1. O diffusion along the Σ9 (114)[1-10] symmetric tilt grain boundary in fcc Au: RPBE (remark: the same calculation in r2SCAN missed its lab check) E_seg relative to the most stable bulk Au site (negative = bound) -0.34 eV